Simulation summary

Calculations on a vanadium-for-tantalum substitution (site 1 of 3) in Ta₆MoC₇ (C2/m) (site fraction 1/18) with PBEsol yield a density of states within about 0.4 eV of the Fermi level of 0.345 states/eV per atom.